DFT results

Calculations on TiTaNb2N4 [P3m1] (ε_biax = -3% in the (0001) plane) with PET-MAD-S 1.6 (machine-learned potential) yield an E_strain of 41.99 meV atom⁻¹ and an average in-plane normal stress (+ tensile, − compressive) of -22.79 GPa. With DFT-PBE, we obtain for Zn2GeP2Br2 [C2] an electron band mass of 0.40 m_0. Calculations on Pd3Ir3GeSi2 [P-6] with MACE-MPA-0 (machine-learned potential) (remark: without LO-TO splitting) yield a maximum zone-center phonon frequency (no LO-TO splitting) of 361 cm⁻¹. With DFT-PBE, we obtain for cubic Ag2O [Pn-3m] ((001) in-plane biaxial strain of +1.6%, no out-of-plane cell relaxation) a calculated bandgap energy of 0.00 eV. In experiments on unstrained Ag2O (Pn-3m), the band gap is 1.2 eV (300 K). Calculations on L12 TaCo3 [Pm-3m] with DFT-PBE (remark: without LO-TO splitting) yield a maximum zone-center phonon frequency (no LO-TO splitting) of 255 cm⁻¹. Calculations on CuPt-ordered In0.5Ga0.5Sb (ε_biax = -0.75% in the (0001) plane) with DFT-r2SCAN yield an atomic volume of 31.7 A^3/atom. Calculations on Cd6TeS3Se2 [Cm] (-1% biaxial strain in the (001) plane) with Stillinger-Weber (force field) yield an E_strain of 1.845 meV atom⁻¹ and an average in-plane normal stress (+ tensile, − compressive) of -1.093 GPa. Calculations on TiNi2Zn [Pmmm] with optB88-vdW (remark: without LO-TO splitting) yield a maximum zone-center phonon frequency (no LO-TO splitting) of 298 cm⁻¹. Calculations on AlGa3P3N [R3m] with PET-OMAD-S (machine-learned potential) yield a formation energy of -0.40 eV/atom. With GFN1-xTB (tight binding), we obtain for B2NP [P3m1] an elastic stiffness coefficient c13 of 80.04 GPa, an elastic stiffness coefficient c33 of 621.3 GPa and an elastic stiffness coefficient c44 of 149.1 GPa. With MACE-MPA-0 (machine-learned potential), we obtain for Hf5NbC6 [C2/m] ((001) in-plane biaxial strain of +2%, no out-of-plane cell relaxation) an E_strain of 21.03 meV atom⁻¹ and an average in-plane normal stress (+ tensile, − compressive) of 12.96 GPa. Calculations on NbMoO5 [Amm2] with CHGNet 0.3.0 (machine-learned potential) yield an atomic volume of 14.2 A^3/atom.